Computed values

Q: What does r²SCAN give for H_i near the a-Al2O3/a-SiO2 interface (within amorphous SiO2, 3.6 Å off interface 2, attached to 1 O in charge state q = +1, to 1 Si in charge state q = -1) (remark: one site in one model; the same calculation in HSE06 missed its lab check)?
A: The transition level above valence band of amorphous Al2O3 (+1/-1) is 3.18 eV.